Simulation summary

r2SCAN+rVV10 with HSE06 band edges predicts that monolayer PtS2 contacted by Pt(111) (remark: this method failed a lab check: a barrier's change between two contacts, against spectra) has a Schottky barrier Φn of 1.229 eV and a Schottky barrier Φp of 1.421 eV.

r2SCAN with HSE06 band edges gives Lu on 4H-SiC(0001) (remark: this method failed its lab check) a Schottky barrier Φn of 1.34 eV and a Schottky barrier Φp of 1.80 eV.